Calculated properties

ZnCa$_2$Sb$_2$ in Ibam, No. 72, 300 K / r2SCAN+rVV10 / lattice thermal conductivity κ$_L$ in the a direction: 2.0 W m-1 K-1 / lattice thermal conductivity κ$_l$ in the b direction: 1.9 W m-1 K-1 / lattice thermal conductivity along the c axis: 2.3 W m-1 K-1
NiSi in Pmmn, Si 2p core level, reference: silicon, in space group 227 / r2SCAN / electron binding energy with the Fermi level taken as zero: 99.72 eV / core-electron binding energy shift (ΔCEBE): 0.93 eV / initial-state contribution to the binding energy shift: 1.28 eV / final-state contribution to the CLS: -0.35 eV